Computed values

zinc-blende AlAs (No. 216) by the study of doping limits (r2SCAN+rVV10, against HSE06's band edges) -> n-type doping limit below the conduction-band bottom -0.56 eV, p-type doping limit above the valence-band top -0.34 eV, lower doping limit -0.56 eV
Dy2ThGa4 (No. 71), (001) face by r²SCAN (remark: on (001), O next to Dy, H to Dy and Ga) -> barrier to splitting adsorbed H2O in r2SCAN 0.33 eV, energy of H2O's fragments side by side in r2SCAN -1.83 eV, transition-state energy for splitting H2O in r2SCAN -0.554 eV
fcc Ne (No. 225) by rev-vdW-DF2 -> volume 22 Å³ per atom
BaCa7Nb16O32 (No. 8) by r2SCANh -> net magnetic moment 0.0 μB per atom
SrRh4Ge6 (No. 121), (112) face by r²SCAN -> adsorption energy of whole H2O in r2SCAN -0.94 eV
RuPt2 (No. 71) by r²SCAN -> largest atomic moment 1.07 μB, magnetisation 0.38 T, size of the spin polarisation at Fermi level 44 %, lead of parallel spins over the best other order 24 meV per magnetic atom
Y4C2Se (No. 166) by rev-vdW-DF2 -> calculated band gap 0.0 eV
Hf3P (P42/n), (120) surface by r²SCAN -> work function 3.6 eV
W2N3 (P63/mmc), (0001) surface by r²SCAN (remark: on (0001), next to N) -> energy of H2's fragments side by side in r2SCAN -3.19 eV
rock-salt ThN (No. 225), (100) face by r²SCAN -> surface energy 1.2 J/m²
Bi14WO24 (No. 1) by HSE06 -> calculated least direct gap 3.85 eV, calculated band gap with spin-orbit coupling 3.47 eV
SrV3O7 (No. 59) by r2SCAN+U -> density 3.92 g/cm³, energy above competing phases 10 meV/atom
Mg2CdTe3 (No. 9) by HSE06 -> net magnetic moment 0.0 μB per atom
Pt31MoS32 (No. 44) by r²SCAN -> density 9.91 g/cm³, energy above competing phases 37 meV/atom, cohesive energy 4.84 eV/atom, states at Fermi level 0.00 per eV per atom
V2Cr3Si3 (No. 72) by r²SCAN -> volume 13 Å³ per atom
MgWN2 (P63/mmc) by r²SCAN -> shear modulus 214 GPa, Young's modulus 512 GPa
ErTl7 (No. 225), (100) face by r2SCAN+rVV10 -> surface energy 0.7 J/m²
ZrBi2 (Pnnm) by r²SCAN -> net magnetic moment 0.0 μB per atom
alpha-Si3N4 (P31c) by r²SCAN -> net magnetic moment 0.0 μB per atom
V2IrB2 (Pnnm), (221) surface by r²SCAN -> work function 4.9 eV
La4GaI5 (No. 12) by r2SCAN+rVV10 -> formation energy -1.4 eV per atom
Y3CdN (Imma), (130) surface by r²SCAN -> surface energy 1.4 J/m²
V5GeSi2 (No. 69) by r²SCAN -> mean surface energy of the equilibrium shape 2.34 J/m², share of the equilibrium shape on its main form of face 30 %, flatness of the equilibrium shape 1.118, elongation of the equilibrium shape 1.01, sphericity of the equilibrium shape 0.98, formation energy of a 5 nm particle -0.331 eV per atom
Pd5Si (No. 12), interstitial N atom by r²SCAN -> binding energy of one added N atom -1.66 eV, volume that one added N atom takes up 9.7 Å³, change of the cell's net moment with one N atom added 0.00 μB